1. MnBiSbTe4, nanosheet: r2SCAN+rVV10 (remark: doubtful) electron band mass 0.24 m₀
2. WMo3S8 (P-6m2), -1.5% axial strain in the [11-20] direction: PBE+D3(BJ) (remark: doubtful) electron band mass 0.57 m₀
3. KCaCO3F (P-6m2), (0001) biaxial strain, ε∥ = +2%, ε⊥ = 0: revTPSS electron band mass 0.61 m₀
4. LiI (Fm-3m): PBE+SOC electron band mass 0.29 m₀
5. YLuAl2O6 (P-3m1): DFT-PBEsol electron band mass 0.39 m₀
6. Cd2Hg2ZnTe5 (R3m): DFT-r2SCAN electron band mass 0.04 m₀
7. In7AlP6As2 (Pm): RPBE electron band mass 0.07 m₀
8. GaB2As3 (Imm2): revPBE (remark: doubtful) electron band mass 0.30 m₀
9. InGaO3 (Cm), +2% axial strain in the [010] direction: DFT-PBE electron band mass 0.18 m₀
10. MgGeTe3 (Pm): rev-vdW-DF2 (remark: doubtful: the gap is so narrow that the bands may be inverted) electron band mass 0.27 m₀
11. BaSrHfSnO6 (Pmmm), -1.6% uniaxial strain along [010]: DFT-PBEsol electron band mass 0.35 m₀
12. MnS (Cmc21), +1.5% uniaxial strain along [100]: DFT-PBEsol (remark: doubtful) electron band mass 2.16 m₀
13. Cd5S3Se2 (R3m), at 4 GPa: mBJ electron band mass 0.22 m₀
14. SrCaSn2O6 (Fm-3m), at 5 GPa: revTPSS electron band mass 0.22 m₀
15. La2Y2Lu2O9 (P3m1): DFT-r2SCAN electron band mass 1.95 m₀
16. dolomite-type MgCdC2O6, shear strain of +5.4% between the [1-100] and [0001] directions: GLLB-SC electron band mass 0.88 m₀
17. ReO3-type WO3: DFT-r2SCAN (remark: doubtful) electron band mass 0.26 m₀; vs measured: WO3 (P21/c): electron mass 0.9 m_e (298 K, approximate value)
18. Al6PAs5 (Pm), (001) biaxial strain, ε∥ = -4.5%, ε⊥ = 0: rSCAN electron band mass 0.29 m₀
19. TaNbO5 (P2/m), -0.75% biaxial strain in the (001) plane: DFT-PBEsol (remark: doubtful) electron band mass 0.50 m₀
20. CsSnClI2 (Pmmm): RPBE+D3 electron band mass 0.73 m₀
21. BaSrHf2O6 (Pmm2), +3% biaxial strain in the (100) plane: PBE+rVV10L electron band mass 0.59 m₀
22. HfGeO4 (P-421m): DFT-r2SCAN electron band mass 0.49 m₀
23. CsLaZr2O6 (Amm2), -3% axial strain in the [010] direction: DFT-PBE electron band mass 0.75 m₀
24. rutile TiO2 (P42/mnm): DFT (LDA) (remark: doubtful) electron band mass 0.78 m₀; vs measured: TiO2 (anatase, I41/amd): electron mass 1 m_e (approximate)